crystal	functional	remark	calculated slab band gap [eV]
amorphous SiO2/predominantly crystalline HfO2 with an oxide layer of 75% uranium and 25% boron	r2SCAN with HSE06's opening	a learned potential made the glass	2.685
amorphous SiO2/largely crystalline HfO2 with an oxide layer of Eu	r2SCAN with HSE06's opening	a learned potential made the glass; 4f levels left out	5.019
amorphous SiO2/predominantly crystalline HfO2 with an oxide layer of tungsten at 10.9×10¹⁴ cations/cm²	r2SCAN with HSE06's opening	a learned potential made the glass; this method failed its lab check	3.286
SiO2(amorphous)/HfO2(largely crystalline) with a layer of 50% Al–50% Ce mixed oxide containing 10.9×10¹⁴ cations/cm²	r2SCAN with HSE06's opening	a learned potential made the glass; this method failed its lab check	2.591
amorphous SiO2/predominantly crystalline HfO2 with an oxide layer of 50% molybdenum and 50% titanium	r2SCAN with HSE06's opening	a learned potential made the glass	3.312
amorphous SiO2/largely crystalline HfO2 with an oxide layer of 75% Ag and 25% Ti	r2SCAN with HSE06's opening	a learned potential made the glass	3.322
amorphous SiO2/predominantly crystalline HfO2 with an oxide layer of 50% aluminum and 50% phosphorus	r2SCAN with HSE06's opening	a learned potential made the glass	4.778
amorphous SiO2/predominantly crystalline HfO2 with an oxide layer of 50% calcium and 50% tantalum	r2SCAN with HSE06's opening	a learned potential made the glass	4.773
amorphous SiO2/predominantly crystalline HfO2 with an oxide layer of 75% thallium and 25% titanium	r2SCAN with HSE06's opening	a learned potential made the glass	3.764
amorphous SiO2/predominantly crystalline HfO2 with an oxide layer of 50% boron and 50% vanadium	r2SCAN with HSE06's opening	a learned potential made the glass	3.196
amorphous SiO2/predominantly crystalline HfO2 with an oxide layer of 75% phosphorus and 25% lanthanum	r2SCAN with HSE06's opening	a learned potential made the glass	4.875
amorphous SiO2/predominantly crystalline HfO2 with an oxide layer of 50% gallium and 50% polonium	r2SCAN with HSE06's opening	a learned potential made the glass	4.015
amorphous SiO2/largely crystalline HfO2 with an oxide layer of Sm, at 3.6×10¹⁴ cations/cm²	r2SCAN with HSE06's opening	a learned potential made the glass; this method failed its lab check; 4f levels left out	4.980
amorphous SiO2/largely crystalline HfO2 with a layer of Zr oxide	r2SCAN with HSE06's opening	a learned potential made the glass	5.052
amorphous SiO2/predominantly crystalline HfO2 with an oxide layer of 50% tungsten and 50% zirconium	r2SCAN with HSE06's opening	a learned potential made the glass	4.002
amorphous SiO2/predominantly crystalline HfO2 with an oxide layer of 75% neodymium and 25% strontium	r2SCAN with HSE06's opening	a learned potential made the glass; 4f levels left out	4.831